Simulation summary

* hexagonal SnAlSr (P6₃/mmc): PBEsol average volume per atom 27.7 Å³/atom